First-principles data

formula & symmetry & case & measured & method & result \\
\hline
AgSbSe2 & R-3m, rhombohedral & - & - & r²SCAN+rVV10 & G-modulus 24 GPa; Young's modulus E 64 GPa \\
YWN2 & Pnma, orthorhombic & - & - & r²SCAN & κ-weighted median phonon MFP (r2SCAN, BTE, 300 K) 53.8 nm; four-phonon scattering fraction for heat-carrying modes at 300 K from the Boltzmann transport equation with r2SCAN 2.8 % \\
Bi2OSe2 & C2/m & temperature: 600, bands: hse06, carriers: electrons, doping: 19 & - & perturbation theory (r²SCAN) & high-frequency dielectric constant ε_∞ used in the AMSET calculation 10.0 \\
Cu2ZnGeTe2S2 & Pmn21 & - & - & r²SCAN+rVV10 & enthalpy of formation -0.35 eV atom⁻¹ \\
K3Tl(TeO3)2 & P-3, trigonal & - & - & HSE & computed direct band gap 4.12 eV \\
Sc4SbS2 & Cmcm & - & - & r²SCAN+rVV10 & G-modulus 49 GPa; Young's modulus E 125 GPa \\
Ag2BeSiTe4 & I-4, tetragonal & - & - & Boltzmann equation in r²SCAN+rVV10 & relative coherence contribution to the lattice thermal conductivity at 300 K (BTE, r2SCAN) 6.20 %; lattice thermal conductivity anisotropy κ_max/κ_min at 300 K (dispersion-corrected r2SCAN) 1.19; lattice thermal conductivity along the least conductive direction at 300 K (dispersion-corrected r2SCAN) 1.31 W/m-K; mean relative phonon linewidth at 300 K (dispersion-corrected r2SCAN) 2.7 %; direction-averaged lattice contribution to the thermal conductivity at 300 K from Boltzmann transport theory at the r2SCAN level 1.48 W/m-K \\
LiCrMo2O8 & P-1, triclinic & - & - & r²SCAN+U & average volume per atom 13.0 Å3/atom \\
Bi2WO6 & C2/m & (20-1) surface & - & r²SCAN & ionisation energy 6.77 eV \\
Hf2TiO6 & P42/mnm & - & - & HSE & computed direct band gap 4.36 eV; computed energy gap including spin-orbit interaction 4.31 eV \\
HfO2 & P-3m1, trigonal & - & HfO2 (phase not stated): formation enthalpy -1113 kJ/mol (298 K) & r²SCAN & enthalpy of formation -3.51 eV atom⁻¹ \\
Mg4CuIn & C2/c, monoclinic & - & - & r²SCAN & G-modulus 15 GPa; Young's modulus E 40 GPa \\
CuAlGeTe4 & I-4, tetragonal & - & - & HSE & computed energy gap 0.86 eV \\
Ta3C & R-3m & - & - & Eliashberg theory (on r²SCAN's linear response, with PBEsol's spin-orbit correction) & r2SCAN electronic specific heat coefficient γ, including any spin-orbit correction 5.80 mJ/(mol K²); anisotropic Eliashberg Tc with the r2SCAN functional (incl. SOC correction, if any) 0.9 K; λ_e-ph 0.51; superconducting critical temperature T_c from the isotropic Eliashberg equations 0.7 K; clean-limit London penetration depth (r2SCAN, with any spin-orbit correction) 62 nm; coherence length ξ of the defect-free superconductor 595 nm \\
KSmGeSe4 & P21 & - & - & r²SCAN & G-modulus 13 GPa; Young's modulus E 33 GPa \\
SiTeS & P21/c & - & - & r²SCAN+rVV10 & aa component of the lattice thermal conductivity tensor at 300 K (BTE with r2SCAN force constants) 1.00 W/m-K; lattice contribution to the thermal conductivity along b at 300 K (Boltzmann transport, r2SCAN meta-GGA) 1.70 W/m-K; κ-weighted median phonon MFP (r2SCAN, BTE, 300 K) 22.7 nm; four-phonon scattering fraction for heat-carrying modes at 300 K from the Boltzmann transport equation with r2SCAN 16.0 %; LTC in the direction of easiest heat flow at 300 K from the phonon Boltzmann equation at the r2SCAN level 3.21 W/m-K \\